Computed values

Task: estimate the r2SCAN result for tetragonal LaNiP2Ru (No. 119).
Answer: Re(ε) at 633 nm 0.59 and imaginary part of the relative permittivity at 633 nm 15

Task: estimate the r²SCAN+rVV10 result for K3Ac3ZrS8 (R-3m).
Answer: nearest-neighbour Zr–S distance 2.62 angstrom, nearest-neighbour Ac–S distance 2.95 angstrom and nearest-neighbour K–S distance 3.20 angstrom

Q: What does r2SCAN give for orthorhombic Ag3AlMg2 (No. 63)?
A: The CIELAB lightness L* is 85, the CIELAB a* (+ red, − green) is -2, the color parameter b* is -4 and the chroma C* is 5.

Q: What does r2SCAN give for CoIr2 (P-3m1)?
A: The modulus of the Co atomic spin moment with SO coupling is 1.99 μB and the modulus of the Ir atomic spin moment with SO coupling is 0.24 μB.

Task: estimate the r2SCAN result for orthorhombic AsS3Sc4 (No. 65).
Answer: reflectance dip wavelength 540 nm and reflectivity at the dip wavelength 15 %

Task: estimate the r²SCAN+rVV10 result for trigonal BaCl6NaTl (No. 149).
Answer: nearest-neighbour Tl–Cl distance 2.60 angstrom, nearest-neighbour Na–Cl distance 2.74 angstrom and nearest-neighbour Ba–Cl distance 3.07 angstrom

Task: estimate the r2SCAN result for orthorhombic Ca6PdZn5 (No. 65).
Answer: orbital-resolved DOS at EF for Ca 3d (eV⁻¹ per Ca atom) 0.65, orbital-resolved DOS at EF for Pd 4d (eV⁻¹ per Pd atom) 0.14 and orbital-resolved DOS at EF for Zn 3d (eV⁻¹ per Zn atom) 0.006

Q: What does r²SCAN+rVV10 give for monoclinic BK3S11Ta2 (No. 9)?
A: The V/N is 24.1 A^3/atom.

Task: estimate the r2SCAN result for orthorhombic InNi2Sc (No. 51).
Answer: In 5p orbital occupancy per atom 2.5 and band center ε_5p − EF of occupied In states -3.00 eV

Q: What does r2SCAN give for monoclinic Ag2La2Zn (No. 12)?
A: The V/N is 25.6 A^3/atom.

Task: estimate the r2SCAN result for hexagonal AgMg3Pt2Y3 (No. 189).
Answer: unscreened plasma frequency 3.74 eV, rms electron group velocity at EF 3.95 ×10⁵ m/s, ρλ 15.5 ×10⁻¹⁶ Ω m², ħω_p,min 2.97 eV, ωp,max 4.93 eV and ρ0λ along the best axis 8.81 ×10⁻¹⁶ Ω m²

Task: estimate the r2SCAN result for orthorhombic NbRhTa14 (No. 65).
Answer: ⟨V_Bader⟩(Ta) 17.6 Å^3, ⟨V_Bader⟩(Nb) 16.4 Å^3 and ⟨V_Bader⟩(Rh) 20.6 Å^3

Q: What does r2SCAN give for tetragonal Al5Ca2Ga2 (No. 123)?
A: The orbital-resolved DOS at EF for Ca 3d (eV⁻¹ per Ca atom) is 0.36, the orbital-resolved DOS at EF for Ga 4s (eV⁻¹ per Ga atom) is 0.036, the orbital-resolved DOS at EF for Ga 4p (eV⁻¹ per Ga atom) is 0.25 and the orbital-resolved DOS at EF for Al 3p (eV⁻¹ per Al atom) is 0.22.

Task: estimate the r2SCAN result for tetragonal B2FeRuY (No. 119).
Answer: orbital-resolved DOS at EF for Y 4d (eV⁻¹ per Y atom) 0.42, orbital-resolved DOS at EF for Fe 3d (eV⁻¹ per Fe atom) 0.84, orbital-resolved DOS at EF for Ru 4d (eV⁻¹ per Ru atom) 0.54 and orbital-resolved DOS at EF for B 2p (eV⁻¹ per B atom) 0.21

Task: estimate the r2SCAN result for CaInAlS4 (Cmcm).
Answer: V/N 24.2 A^3/atom

Q: What does r2SCAN give for orthorhombic AuSr2 (No. 58)?
A: The formation enthalpy is -0.59 eV/atom.

Q: What does r²SCAN shifted to the HSE06 gap give for SrGeRuO5 (C2/c)?
A: The computed offset of the absorption onset above the band gap is 0.32 eV, the energy at which direct absorption first reaches 10 per micrometre is 2.83 eV, the direct absorption coefficient at 589 nm is 0.045 per μm and the ideal solar cell efficiency for a 0.5 μm thick absorber with direct absorption only is 14.2 %.

Q: What does r2SCAN give for tetragonal Ga5PtY (No. 123)?
A: The Re(ε) at 633 nm is -1.3 and the imaginary part of the relative permittivity at 633 nm is 24.

Q: What does r2SCAN give for monoclinic GaPt3Ti2 (No. 10)?
A: The maximum ρλ over the transport axes is 58.4 ×10⁻¹⁶ Ω m².

Q: What does r2SCAN give for monoclinic AgGaSn (No. 8)?
A: The ε″ (interband, 0.5 eV) is 126, the ε″ (interband, 0.75 eV) is 102, the ε″ (interband, 1 eV) is 66, the ε″ (interband, 1.25 eV) is 50, the ε″ (interband, 1.5 eV) is 40 and the ε″ (interband, 2 eV) is 25.

Task: estimate the r2SCAN result for Ce2NpZrN6 (P21/c).
Answer: net magnetization 0.00 μB per atom

Task: estimate the r2SCAN result for hexagonal Al2Mg3Y3Zn (No. 189).
Answer: modulus of rigidity 32.1 GPa, Young modulus 81.5 GPa, ν 0.27, D_calc 3.64 g cm⁻³, bulk modulus 59.0 GPa and elastic anisotropy index Aᵁ 3.2

Q: What does r2SCAN give for CuPdTe2 (C2/m)?
A: The Fermi-level density of states g(EF) in the presence of SOC is 0.45 per eV per atom.

Task: estimate the r2SCAN result for orthorhombic Ga4Rh5V (No. 65).
Answer: nearest-neighbour Rh–Ga distance 2.55 angstrom and nearest-neighbour V–Rh distance 2.66 angstrom

Q: What does r²SCAN+rVV10 give for monoclinic Br6CdGa2 (No. 15)?
A: The effective mass of electrons along the crystallographic c axis is 1.3 m_0, the electron effective mass along b is 1.6 m_0 and the electron effective mass m* parallel to the reciprocal axis a* is 2.5 m_0.

Task: estimate the r²SCAN with spin–orbit coupling result for K2PtS15 (Cc).
Answer: energy separation of the spin-split valence bands 14 meV, valence-band linear Rashba/Dresselhaus spin-splitting coefficient 0.16 eV Å, conduction-band spin splitting 6 meV and conduction-band spin-splitting constant α 0.09 eV Å

Task: estimate the r2SCAN result for rhombohedral Pt7Sr3Zn2 (No. 166).
Answer: electric field gradient (EFG) Vzz at zinc nuclei -8.00 ×10²¹ V/m², (Vxx − Vyy)/Vzz at the Zn site 0.00, Zn quadrupolar coupling constant CQ (absolute value) 23.6 MHz and position of the highest-frequency peak in the zinc NQR spectrum 7.08 MHz

Q: What does r²SCAN+rVV10 shifted to the HSE06 gap give for rhombohedral AgHg2I (No. 160)?
A: The computed offset of the absorption onset above the band gap is 0.26 eV, the energy at which direct absorption first reaches 10 per micrometre is 1.69 eV, the direct absorption coefficient at 589 nm is 28 per μm and the ideal solar cell efficiency for a 0.5 μm thick absorber with direct absorption only is 14.5 %.

Q: What does r2SCAN give for tetragonal Ru2V5W (No. 139)?
A: The maximum ρλ over the transport axes is 11.4 ×10⁻¹⁶ Ω m².

Q: What does r2SCAN give for kosnarite (potassium zirconium phosphate)?
A: The K 3p orbital occupancy per atom is 6.0, the VBM-referenced center of mass of the occupied K 3p partial DOS is -11.16 eV, the Zr 4d orbital occupancy per atom is 1.7, the VBM-referenced center of mass of the occupied Zr 4d partial DOS is -3.95 eV, the P 3p orbital occupancy per atom is 1.0 and the VBM-referenced center of mass of the occupied P 3p partial DOS is -5.04 eV.

Q: What does r2SCAN give for tetragonal BaGe2Rh2 (No. 139)?
A: The maximum ρλ over the transport axes is 36.4 ×10⁻¹⁶ Ω m².

Task: estimate the r²SCAN+U result for double perovskite CrMn2O6Sb.
Answer: Sb 5p orbital occupancy per atom 1.1, VBM-referenced center of mass of the occupied Sb 5p partial DOS -5.93 eV, O 2p orbital occupancy per atom 5.1 and VBM-referenced center of mass of the occupied O 2p partial DOS -3.62 eV